{"formula": "V_O with H and F added, near the amorphous SiO2/amorphous InGaZnO4 interface", "case": "3.3 Å into the amorphous InGaZnO4 from interface 1", "xc": "r²SCAN", "remark": "one site in one model; shallow levels aren't counted", "only stable charge state within the gap of amorphous InGaZnO4 [e]": 2}
{"formula": "aluminum on the gallium site near the interface of a-Al2O3 on a-InGaZnO4", "case": "0.4 Å into the amorphous InGaZnO4 from interface 1, at a site bonded to 4 O", "xc": "HSE06", "remark": "one site in one model; shallow levels aren't counted", "only stable charge state within the gap of amorphous InGaZnO4 [e]": 0.00}
{"formula": "V_O with H and F added, near the amorphous HfO2/amorphous InGaZnO4 interface", "case": "5.7 Å into the amorphous HfO2 from interface 1", "xc": "HISS", "remark": "one site in one model; shallow levels aren't counted", "only stable charge state within the gap of amorphous InGaZnO4 [e]": 2}